Simulation summary

crystal & space group & theory & result \\
\hline
YRuSb2 & P4/nmm & HSE12s & computed band gap 0.00 eV \\
CsRbPdSe2 & C2/m & r2SCAN meta-GGA & average volume per atom 31.3 Å³ per atom \\